Calculated properties

## tetragonal In2GeAs (P-4m2)
r2SCAN results
formation energy: -0.07 eV/atom